Q: What does DFT-r2SCAN give for BaCu3NbO5 in P2221, #17?
A: The magnetic moment is 0.00 μB/atom.

Task: estimate the DFT-r2SCAN result for CrB-type YGe.
Answer: magnetic moment 0.00 μB/atom

Q: What does DFT-r2SCAN give for Ca3TiO5 in P1?
A: The magnetic moment is 0.00 μB/atom.

Task: estimate the DFT-PBEsol result for Au2MnIn in Fm-3m (remark: the magnetic order is undecided).
Answer: magnetic moment 0.98 μB/atom

Q: What does DFT-r2SCAN give for TiNi6Ge in P4/mmm, #123?
A: The magnetic moment is 0.00 μB/atom.

Task: estimate the r²SCAN+rVV10 result for KTl8ScTe6 in I4/m, #87.
Answer: magnetic moment 0.00 μB/atom

Q: What does DFT-r2SCAN give for BaBi2SnS6 in C2/c, #15?
A: The magnetic moment is 0.00 μB/atom.

Q: What does DFT-HSE06 give for aluminum fluoride oxide in Pnma, #62?
A: The magnetic moment is 0.00 μB/atom.